Computed values

formula, space group, case, method, remark, result
tetragonal AgKO, "P4/nmm, No. 129", -, revPBE0, -, "computed direct gap Eg,dir 1.956 eV"
hexagonal ordered Mg0.5Zn0.5O, "P-6m2, No. 187", at p = 2 GPa, DFT (PBEsol), -, atomic volume 11.0 Å³/atom
cubic Ca3GaO, "Pm-3m, No. 221", -, DFT (PBEsol), without LO-TO splitting, highest optical phonon frequency at Γ 297 cm⁻¹
tetragonal AsNb, "I41md, No. 109", "biaxial ε∥ = +2.4%, (100) plane", DFT (r2SCAN), -, lowest optical-branch frequency at the BZ center (negative for an imaginary mode) 140.6 cm⁻¹
K3GeSe3, C2/m, -, GW (G0W0 from r2SCAN), -, "computed direct gap Eg,dir 3.783 eV"
triclinic Ag2AlInS3Se, "P1, No. 1", -, PET-OMat-S (machine-learned potential), -, atomic volume 24.2 Å³/atom
orthorhombic AgCuSc2, "Cmcm, No. 63", -, HISS, -, mean density of states in a window of roughly ±0.2 eV centred on EF 0.498 states/eV per atom
SrBiBO4, C2/m, -, DFT-LDA, -, harmonic mean of the directional hole effective masses 4.341 m_e
orthorhombic ordered Si0.4Ge0.6, "Imma, No. 74", -, HISS+SOC, -, "computed direct gap Eg,dir 1.200 eV"
tetragonal Ir4Mg3Nb, "P4/mmm, No. 123", -, DFT-LDA, -, mean density of states in a window of roughly ±0.2 eV centred on EF 0.226 states/eV per atom
tetragonal Ga5IrZr, "P4/mmm, No. 123", -, PET-OMat-S (machine-learned potential), -, heat of formation -0.48 eV/atom
orthorhombic Al3Rh, "Cmcm, No. 63", -, DFT (PBEsol), -, mean density of states in a window of roughly ±0.2 eV centred on EF 0.269 states/eV per atom; GH 73.89 GPa; modulus of elasticity (Hill average) 186.4 GPa; structural energy difference relative to the P63/mmc form -9.43 meV atom⁻¹; Poisson's ratio (Voigt–Reuss–Hill average) 0.262; longitudinal sound velocity vl (polycrystalline) 6.668 km s⁻¹
Al3P2As, I-4m2, at 2 GPa, PET-MAD-S 1.6 (machine-learned potential), -, atomic volume 20.8 Å³/atom
orthorhombic Ag3Pd5, "Cmmm, No. 65", uniaxial strain ∥ [010]: +1.6%, WC, -, computed band-gap energy 0.00 eV
tetragonal Co2Fe8GaSn, "I4/mmm, No. 139", -, DFT-LDA, doubtful: it includes the strain energy of another functional's geometry, "E_mix (ref. Fe4CoGa and Fe4CoSn, both P4/mmm) -0.813 meV atom⁻¹"
hexagonal CInTaW, "P-6m2, No. 187", -, DFT (PBEsol), -, C33 307.2 GPa; C44 108.5 GPa; Poisson's ratio (Voigt–Reuss–Hill average) 0.285; longitudinal sound velocity vl (polycrystalline) 4.849 km s⁻¹; isotropic aggregate VS 2.657 km s⁻¹; elastic Debye temperature θD 358.6 K
tetragonal Ga2Te5, "I4/m, No. 87", "biaxial ε∥ = -2.4%, (001) plane", PET-MAD-S 1.6 (machine-learned potential), -, "Tr(κL)/3 at 300 K 3.189 W m⁻¹ K⁻¹; phonon thermal conductivity κph in the plane normal to c at 300 K 2.770 W m⁻¹ K⁻¹; c-axis lattice thermal conductivity at 300 K 4.027 W m⁻¹ K⁻¹; κl,avg (300 K, no isotope scattering) 3.255 W m⁻¹ K⁻¹"
tetragonal In2MgTe4, "P-42m, No. 111", -, DFT (r2SCAN), -, electron band mass 0.16 m_e
Al3NPAs, P3m1, at 4 GPa, DFT (r2SCAN), -, lowest optical-branch frequency at the BZ center (negative for an imaginary mode) 81.35 cm⁻¹
Fe3Ge, Fm-3m, +3% biaxial strain in the (110) plane, PBEsol+DMFT, -, largest paramagnetic-state d-shell local moment at long times 2.419 μB; highest instantaneous on-site magnetic moment of the d electrons 2.660 μB
monoclinic AlCd4InSi2Sr2, "C2, No. 5", at p = 0.5 GPa, PET-OMAD-S (machine-learned potential), -, atomic volume 22.9 Å³/atom
orthorhombic MoNb5, "Cmmm, No. 65", -, DFT (r2SCAN), -, lowest optical-branch frequency at the BZ center (negative for an imaginary mode) 122.8 cm⁻¹
monoclinic MgPbS4SnZn, "P2/m, No. 10", uniaxial strain ∥ [010]: +1.2%, SCAN0, -, "computed direct gap Eg,dir 1.484 eV"
cubic F3NSr3, "Pm-3m, No. 221", -, DFT (r2SCAN), -, "lowest optical-branch frequency at the BZ center (negative for an imaginary mode) 90.03 cm⁻¹; Tr(κL)/3 at 300 K 5.566 W m⁻¹ K⁻¹; κl,avg (300 K, no isotope scattering) 5.577 W m⁻¹ K⁻¹"
orthorhombic Co2Gd2GeSi5, "Amm2, No. 38", -, optB88-vdW+U, -, computed band-gap energy 0.00 eV
trigonal CoO2Se2Sr2Zn, "P3m1, No. 156", -, DFT (PBEsol), not the ground state, B0 61 GPa
tetragonal Co3V2, "I4/mmm, No. 139", at p = 4 GPa, DFT (r2SCAN), -, lowest optical-branch frequency at the BZ center (negative for an imaginary mode) 110.2 cm⁻¹
rhombohedral Sb2Se2Te, "R-3m, No. 166", at p = 1.5 GPa, HSE06+D3(BJ), -, "computed direct gap Eg,dir 0.577 eV"
rhombohedral Ca2GeI6, "R-3m, No. 166", -, HSE06+D3(BJ), without LO-TO splitting, highest optical phonon frequency at Γ 247 cm⁻¹
rhombohedral Al4CdP4Se, "R3m, No. 160", -, BEEF-vdW, -, heat of formation -0.61 eV/atom
CaBiSbTiO6, R3, -, MACE-MPA-0 (machine-learned potential), doubtful: the cell is unstable against strain in DFT, GH 17.27 GPa; modulus of elasticity (Hill average) 46.32 GPa; C11 119.2 GPa; C12 84.65 GPa; C13 8.73 GPa; C33 58.72 GPa
orthorhombic HgSiTe, "Pmn21, No. 31", -, DFT-LDA, -, heat of formation 0.15 eV/atom